DFT results

Mo2AsP in P-6m2, W substituting for Mo, 1 in 18 by r²SCAN => lattice constant a 3.283 Å, lattice parameter c 6.535 Å, doped-site bond distance d_avg, averaged over the 6 nearest neighbours 2.503 Å, volume change per atom 0.007 %
strontium tin oxide in C2221, No. 20, neutral Sr monovacancy (5-fold site), 40 atoms per supercell, pure elements as reference by r2SCAN+rVV10 (remark: doubtful: it includes the strain energy of another functional's geometry) => energy of formation 9.73 eV